| formula | space group | system | theory | remark | result |
|---|---|---|---|---|---|
| (100)-oriented cubic Laves phase GdIr2 surface | - | top layer a half layer of Ir, then Gd | r2SCAN meta-GGA | - | on-site magnetic moment μ of the outermost Gd atoms 7.09 μB |
| SrCuBi | P63/mmc | dilute Si solute | r2SCAN+rVV10 | it replaces Bi; with a chemical potential of -0.19 eV for the replaced atom | solution energy relative to the elemental solute 0.37 eV |
| tetragonal ZnGa2Se4 | P-42m, no. 111 | Se_Zn defect | HSE06 hybrid DFT | - | (−2/−1) CTL above the VBM 1.97 eV; (−2/−1) CTL below the CBM 0.20 eV |
| tetragonal Sc2Ru5GaSi2 | P4/mbm, no. 127 | dilute limit of P doping | r2SCAN meta-GGA | it replaces Si; with a chemical potential of -1.9 eV for the replaced atom | solution energy relative to the elemental solute -2.70 eV |
| (001)-oriented tetragonal Ga4GeSb2Te surface | I-42m, no. 121 | top layer a half layer of Ga, then GeTe and, on the other side, top layer a half layer of Ga, then 2 Sb | r2SCAN+rVV10 | - | mean surface energy γ 0.89 J m⁻²; lowest empty surface level below the bottom of the conduction band 0.25 eV; mean tensile surface stress averaged over in-plane directions 0.3 N/m |
| xenotime-type HoAsO4 | - | As_Ho defect | HSE06 hybrid DFT | further charges may be stable; 4f levels left out | (+1/+2) CTL above the VBM 0.63 eV; (+1/+2) CTL below the CBM 5.44 eV; (0/+1) CTL above the VBM 0.87 eV; (0/+1) CTL below the CBM 5.21 eV |
| luzonite-type InGa3P4 | - | Ni_Ga defect, in the growth regime where the defect forms most readily | r2SCAN with HSE06 band edges | - | formation energy (EF = Eg/2) 1.33 eV |
| Sr2CrN3 | P-1 | (110) surface, ending in Sr over 2 N, from the bulk band edges | r2SCAN meta-GGA | The ionisation energy lies outside the usual range, so it may be wrong | EA 0.5 eV |
| HoIr2Si2 | I4/mmm | (101) surface, ending in Ir over Si | r2SCAN meta-GGA | - | WF 5.1 eV |
| CaGa4O7 | C2/c | (111) surface, ending in Ca over Ga | r2SCAN meta-GGA | - | surface energy γ 1.2 J m⁻² |
| (110)-oriented orthorhombic Ba2PdO3 surface | Immm, no. 71 | top layer Ba2PdO2, then O | r2SCAN meta-GGA | - | WF 2.9 eV |
| (01-12)-oriented rhombohedral ZnRhF6 surface | R-3, no. 148 | top layer F, then 2 F, from the bulk band edges | HSE06 hybrid DFT | - | EA 8.1 eV |
| (010)-oriented monoclinic Y2Si4CN6 surface | P21/c, no. 14 | top layer Si, then 2 N, from the bulk band edges | HSE06 hybrid DFT | - | EA 0.3 eV |
| monoclinic Mg3ZnO4 | Cm, no. 8 | Al_Mg defect, 2a site, fractional coordinates 0.25, 0, 0.92, growth limit where the defect forms most readily | r2SCAN with HSE06 band edges | - | charge-state +1 formation energy (EF at the VB maximum) -3.07 eV; charge-state 0 formation energy (EF at the VB maximum) 1.14 eV |
| monoclinic HfO2 | P21/c | Sc on Hf's site next to Si on Hf's site | HSE06 hybrid DFT | the host may rearrange around Sc_Hf(+1) | pairing energy for Sc_Hf^+1 + Si_Hf^+1 ⇌ (Sc_Hf–Si_Hf)^+2 (energy released on pairing) 0.42 eV |
| sinoite (Si2N2O) | - | (O_N + V_N) complex | r2SCAN meta-GGA | O_N–v_N(-4) may not be converged; at or just beyond a band edge in HSE06 | (−4/−2) CTL above the VBM 6.06 eV |